First-principles data

1. In2NiPd in No. 225: SCAN DOS near E_F (about ±0.2 eV) 0.387 states/eV per atom, mean Fermi velocity ⟨v_F⟩ 9.045 10⁵ m/s
2. Sr2PdCu in R3m: optB88-vdW DOS near E_F (about ±0.2 eV) 0.576 states/eV per atom, mean Fermi velocity ⟨v_F⟩ 5.180 10⁵ m/s
3. MnSiZn in No. 129: HISS (remark: not the ground state) DOS near E_F (about ±0.2 eV) 0.264 states/eV per atom, spin polarization near E_F -24.45 %, largest atomic spin magnetic moment 4.150 μ_B
4. GaRhRuTa in No. 216, at the lattice parameters of ZrRuRhGa: hybrid DFT (HSE06) DOS near E_F (about ±0.2 eV) 0.768 states/eV per atom, mean Fermi velocity ⟨v_F⟩ 2.882 10⁵ m/s
5. AgAu2Zn in No. 123: BLYP DOS near E_F (about ±0.2 eV) 0.274 states/eV per atom, mean Fermi velocity ⟨v_F⟩ 11.65 10⁵ m/s
6. MoRuIrO6 in P3m1, +0.5% biaxial strain in the (0001) plane: DFT (LDA) DOS near E_F (about ±0.2 eV) 0.309 states/eV per atom, spin polarization near E_F -12.57 %, largest atomic spin magnetic moment 1.494 μ_B
7. In3NSb2 in I-4m2: DFT (r2SCAN) DOS near E_F (about ±0.2 eV) 0.210 states/eV per atom
8. NiPtRu2 in No. 99: SCAN DOS near E_F (about ±0.2 eV) 1.123 states/eV per atom, mean Fermi velocity ⟨v_F⟩ 4.030 10⁵ m/s
9. A15 AuTi3: DFT (LDA) DOS near E_F (about ±0.2 eV) 0.941 states/eV per atom
10. YMn2SiP in I4mm: TM DOS near E_F (about ±0.2 eV) 0.375 states/eV per atom, spin polarization near E_F 1.16 %, largest atomic spin magnetic moment 1.939 μ_B
11. Ag2RuSc3 in No. 123, uniaxial strain ∥ [001]: +2%: rev-vdW-DF2 DOS near E_F (about ±0.2 eV) 0.748 states/eV per atom, strain energy 1.772 meV atom⁻¹, stress along the uniaxial loading direction (positive for tension) 1.336 GPa
12. NZr4 in No. 221: MVS DOS near E_F (about ±0.2 eV) 0.758 states/eV per atom
13. Rh3Sn in No. 221: vdW-DF3-opt1 DOS near E_F (about ±0.2 eV) 1.075 states/eV per atom, mean Fermi velocity ⟨v_F⟩ 3.183 10⁵ m/s
14. CSe2V2 in No. 166, at the lattice parameters of Nb2CSe2: r2SCAN+D3(BJ) DOS near E_F (about ±0.2 eV) 0.429 states/eV per atom
15. MnNb3Ta2 in No. 166: AM05 DOS near E_F (about ±0.2 eV) 0.545 states/eV per atom
16. TiPd7 in Fm-3m, +1.5% biaxial strain in the (001) plane: HISS DOS near E_F (about ±0.2 eV) 0.497 states/eV per atom, strain energy 4.248 meV atom⁻¹, ⟨σ_∥⟩ (tension positive) 2.840 GPa